(0001)-oriented beta-Si3N4 with surface concentrations of 6.0 NH2/nm2 and 6.0 NH/nm2, reaction Si-N-H* + WF6 → Si-N-WF5* + HF (next cycle's ligand exchange; following N-H* + SiCl4 → N-SiCl3* + HCl and then N-SiCl3* + NH3 → N-SiCl2(NH2)* + HCl and then N-SiCl2(NH2)* + NH3 → N-SiCl(NH2)2* + HCl and then N-SiCl(NH2)2* + NH3 → N-Si(NH2)3* + HCl; the grafted Si is bonded to one NH of the surface), periodic cell with a 1.50 nm² cross section by r²SCAN+rVV10 → length of the new W-N bond in the product 1.98 Å